MACE-MPA-0 (machine-learned potential) predicts that CrTi₂NbN₄ (space group No. 160) has an elastic constant C44 of 158.6 GPa, a Poisson's ratio (Hill average) of 0.302, a longitudinal speed of sound in a polycrystal of 8.083 km/s, a transverse speed of sound in a polycrystal of 4.301 km/s and an elastic Debye temperature of 672.2 K. MACE-MPA-0 (machine-learned potential) predicts that Fe₃Pd (space group No. 71) has a formation energy of 0.05 eV/atom. PBEsol predicts that Ti₃S (space group No. 182) (at the lattice parameters of Zr₃S) has a mean distance to the nearest neighbour of 2.413 Å and a mean distance from the Ti site to its 2 nearest neighbours of 2.413 Å. PBEsol predicts that Ag₃PSe₄ (space group No. 31) ((001) biaxial strain, ε = +1.5%) (remark: doubtful: the gap is so narrow that the bands may be inverted) has a hole mass (harmonic mean over directions) of 0.774 m_e.